Simulation summary

Calculations on Fr2Si4O9 (P63/m) with r2SCAN yield an electronic contribution to the dielectric constant from r2SCAN of 2.98.
Calculations on AgLi2KP2O7 (C222_1, no. 20) with r2SCAN yield an electronic contribution to the dielectric constant from r2SCAN of 2.64.
With r2SCAN, we obtain for LiTaN2 (R-3m) an electronic contribution to the dielectric constant from r2SCAN of 8.53.
With r2SCAN, we obtain for Zn2Hg2Se3S (C2, no. 5) an electronic contribution to the dielectric constant from r2SCAN of 8.41.
With r2SCAN, we obtain for Mg18GeSe6S13 (R-3, no. 148) an electronic contribution to the dielectric constant from r2SCAN of 5.72.
Calculations on Be3TeSe2 (Imm2, no. 44) with r2SCAN yield an electronic contribution to the dielectric constant from r2SCAN of 6.09.
Calculations on Ba4Bi2Se (I-42d) with r2SCAN yield an electronic contribution to the dielectric constant from r2SCAN of 8.61.
Calculations on NaInO2 (R-3m) with r2SCAN yield an electronic contribution to the dielectric constant from r2SCAN of 3.57.
With r2SCAN, we obtain for Cd3MgY8Se16 (P-4m2, no. 115) an electronic contribution to the dielectric constant from r2SCAN of 6.17.
Calculations on johachidolite (AlCaB3O7) with r2SCAN yield an electronic contribution to the dielectric constant from r2SCAN of 3.00.
With r2SCAN, we obtain for Li2H4TeO6 (C2/m, no. 12) an electronic contribution to the dielectric constant from r2SCAN of 2.93.
Calculations on delafossite GaCuO2 (R-3m, no. 166) with r2SCAN yield an electronic contribution to the dielectric constant from r2SCAN of 5.47.
Calculations on AgNdS2 (R-3m, no. 166) with r2SCAN yield an electronic contribution to the dielectric constant from r2SCAN of 7.34.
With r2SCAN, we obtain for CaBaCs4H8 (P4/nmm, no. 129) an electronic contribution to the dielectric constant from r2SCAN of 3.16.
Calculations on Bi4Se3S3 (Pmc21) with r2SCAN yield an electronic contribution to the dielectric constant from r2SCAN of 13.61.
With r2SCAN, we obtain for ThCu2Sr2S5 (C2/m, no. 12) an electronic contribution to the dielectric constant from r2SCAN of 6.25.
With r2SCAN, we obtain for In5LiSe8 (P-42m, no. 111) an electronic contribution to the dielectric constant from r2SCAN of 6.57.
Calculations on OsCoSiP7 (Pc, no. 7) with r2SCAN yield an electronic contribution to the dielectric constant from r2SCAN of 18.31.
Calculations on HgZn2Si3As6 (Fdd2) with r2SCAN yield an electronic contribution to the dielectric constant from r2SCAN of 12.26.
With r2SCAN, we obtain for RbTh2As3O12 (C2/c, no. 15) an electronic contribution to the dielectric constant from r2SCAN of 3.37.
Calculations on Ti7Ga8PbO28 (P1, no. 1) with r2SCAN yield an electronic contribution to the dielectric constant from r2SCAN of 3.91.
Calculations on NaBeAs (P4/nmm) with r2SCAN yield an electronic contribution to the dielectric constant from r2SCAN of 7.30.
With r2SCAN, we obtain for ordered Hg0.5Cd0.5F2 (P4/mmm, no. 123) an electronic contribution to the dielectric constant from r2SCAN of 2.99.
Calculations on brannerite-type V2ZnO6 with r2SCAN yield an electronic contribution to the dielectric constant from r2SCAN of 5.31.